DFT results

| formula | space group | system | theory | remark | result |
|---|---|---|---|---|---|
| Zr3Co2Cu3 | P-62m, #189 | - | MACE-MPA-0 (machine-learned potential) | - | arithmetic mean of the Voigt and Reuss shear moduli 49.31 GPa; Hill-averaged Young's modulus 131.8 GPa; c11 199.8 GPa; c12 89.65 GPa; c13 111.3 GPa; c33 182.1 GPa |
| CaSnBi2O8 | Cmmm | - | DFT (PBEsol) | without LO-TO splitting | highest phonon wavenumber at q = 0 (without LO–TO splitting) 661 cm-1 |
| Zn2Hg3Te5 | I-4m2 | on the lattice of Cd2Hg3Te5 | DFT (PBEsol) | - | bulk modulus K 29 GPa |
| Nb5MoSn2 | P-4m2, #115 | (001)-plane biaxial strain: -3% | DFT (r2SCAN) | - | mean atomic volume 18 Å3/atom |
| VPt2S2Se4 | P-3m1 | spins ferromagnetic | TM | - | DOS within ~0.4 eV of E_F 0.448 states/eV per atom; spin polarisation in the vicinity of the Fermi level 63.53 %; largest local spin magnetic moment μ_spin 1.481 μB |
| CoPtAl2 | P2_1, #4 | +1.5% [100] uniaxial strain, lateral dimensions fixed | PBEsol+DMFT | - | largest local d moment surviving at long times in the paramagnet 0.439 μB; largest instantaneous d-shell magnetic moment 1.394 μB; QP mass enhancement 1.587 |
| Ta3As4 | I4/mmm, #139 | - | MS-B86bl | - | DOS within ~0.2 eV of E_F 0.355 states/eV per atom |
| LiCu2InTiSe4 | P-42m, #111 | - | hybrid DFT (HSE06) | doubtful | reciprocal of the direction-averaged inverse hole effective mass 0.758 m_0 |